Calculated properties

## α-cristobalite SiO2(101) surface with 4.9 single silanol groups per nm², band of the Ru-C stretch of C bonded to O and Ru (one mode per cell) at the reacting site after the step O-Ru(C5H5)(CO)2* + H2O → O-Ru(OH)(CO)2* + CpH (earlier: RuCpEt(CO)2 binds at O-H and loses Et as C2H6), 1.6 nm² cell
r2SCAN+rVV10 results
remark: not checked against measurements; the product may have lower forms
infrared intensity (per cell, field normal to the surface): 1.6 km/mol